DFT results

We ran r²SCAN on orthorhombic CaIrInSn in Amm2, #38 and found that its mean Ca Bader volume is 14.0 Å3, its mean Ir Bader volume is 27.2 Å3, its mean In Bader volume is 23.1 Å3 and its mean Sn Bader volume is 25.0 Å3.
We ran r²SCAN on tetragonal Ti$_2$Ni$_4$GaAl in P4/mmm, #123 and found that its interband imaginary permittivity ε″ at 3 eV is 21 and its interband imaginary permittivity ε″ at 5 eV is 7.6.
We ran r²SCAN on tetragonal BaAg$_2$SnGe in P4/nmm, #129 and found that its hyperbolic bandwidth is 0.00 eV and its average interband ε₂ between 800 and 2500 nm is 23.
We ran r²SCAN on orthorhombic KRhPu$_2$S$_4$ in Cmcm, #63 and found that its E$_f$ is -1.67 eV atom⁻¹.
When tetragonal ScTi$_2$Nb in P4/mmm, #123 is calculated with r²SCAN, the average interband ε₂ between 800 and 2500 nm is 45.
We ran r2SCAN shifted to the HSE06 gap on Rb3LiPtO4 in C2/c and found that its refractive index n$_b$ at 589 nm is 1.90, its refractive index (589 nm, 11° from c) is 2.01 and its index of refraction at 26° to the a-axis for a wavelength of 589 nm is 2.45.
We ran r²SCAN on monoclinic Ca$_2$(O$_2$)Cl$_3$ in C2/m, #12 and found that its effective mass of electrons is 33.00 mₑ.
When monoclinic Au$_7$Sb in C2/m, #12 is calculated with r²SCAN, the ρλ along the worst axis is 14.7 ×10⁻¹⁶ Ω m².